First-principles data

We ran isotropic Eliashberg theory in r2SCAN on Zr₂Ni₂Pd in P4/mbm and found that its superconducting transition temperature from isotropic Eliashberg theory is 0.3 K.
When Ti₂ZnN in P6₃/mmc (spin-orbit: if heavy) is calculated with isotropic Eliashberg theory in r2SCAN, the superconducting transition temperature from isotropic Eliashberg theory is 0.7 K.
We ran isotropic Eliashberg theory in r2SCAN on Y₅AsS₄ in Immm and found that its superconducting transition temperature from isotropic Eliashberg theory is 2.0 K.
When Y₃Ge₅ in Fdd2 is calculated with isotropic Eliashberg theory in r2SCAN, the superconducting transition temperature from isotropic Eliashberg theory is 4.9 K.